Simulation summary

## intermetallic Li<sub>3</sub>Ca<sub>2</sub> in Fdd2
r²SCAN results
cell volume per atom: 30 Å³/atom

## cubic perovskite ZrPbO<sub>3</sub>
r2SCANh results
net spin moment: 0.0 μB/atom

## lead bismuth selenide (Pb<sub>7</sub>Bi<sub>4</sub>Se<sub>13</sub>) in C2/m
HSE06 with spin-orbit coupling results
offset of the lowest direct bandgap above the fundamental bandgap (HSE06 hybrid functional with spin–orbit interaction): 0.00 eV
HSE06 band gap reduction due to spin-orbit coupling: 0.62 eV

## MgAg<sub>2</sub>SiSe<sub>4</sub> in Pc
r2SCAN+rVV10 results
ρ<sub>calc</sub>: 4.90 g/cm^3
cohesive energy per atom: 3.57 eV atom⁻¹

## SnCd<sub>8</sub>Mg<sub>7</sub>Se<sub>8</sub>S<sub>8</sub> in Cm
HSEsol results
calculated E<sub>g</sub>^SOC: 1.97 eV
ρ<sub>calc</sub>: 4.21 g/cm^3
E<sub>hull</sub> (compound itself excluded from the hull): 80 meV/atom

## MgZr4N5 in I4/m, (001) surface
r²SCAN results
ΔE_H* (r2SCAN): -0.15 eV

## lutetium molybdenum oxide (LuMoO<sub>4</sub>) in P2/c
r2SCAN+rVV10 results
modulus of rigidity (G): 76 GPa
elastic modulus (E): 200 GPa

## L12 Pt<sub>3</sub>Hf
r²SCAN results
ρ<sub>calc</sub>: 19.72 g/cm^3
E<sub>hull</sub> (compound itself excluded from the hull): -143 meV/atom
cohesive energy per atom: 7.00 eV atom⁻¹
DOS(E<sub>F</sub>): 0.05 per eV per atom